DFT results

We ran r²SCAN+rVV10 on Mg-substituted BeO in the layered hexagonal phase, kept flat, with Mg at 50% cation-site occupancy (no applied stress, one SQS realization with cell contents Be24Mg24O48) and found that its average Bader charge per Be atom is 1.76 e, its average Bader charge per Mg atom is 1.74 e and its average Bader charge per O atom is -1.75 e.